GGA-PBEsol gives NaAlSiO$_4$ [I$\bar{4}$] a maximum longitudinal piezoelectric stress coefficient of 0.59 C/m², a maximum longitudinal piezoelectric coefficient d$_{33}$ of 8.6 pC/N, a largest g$_{33}$ over all crystal orientations of 141.6 mV m/N, a maximum shear-mode piezoelectric charge coefficient of 27.6 pC/N, a hydrostatic piezoelectric coefficient d$_h$ of 0.0 pC/N and a max. k_t² of 6.4 %.
GGA-PBEsol predicts that Ba$_2$TiSi$_2$O$_8$ [P4bm] has a maximum longitudinal piezoelectric stress coefficient of 1.47 C/m², a largest g$_{33}$ over all crystal orientations of 190.1 mV m/N, a hydrostatic piezoelectric coefficient d$_h$ of 6.3 pC/N, a max. k_t² of 13.0 %, a lowest principal piezoelectric d coefficient (E ∥ polar axis) of -0.9 pC/N and a maximum thickness-shear mode (TSM) coupling k² of 48.6 %.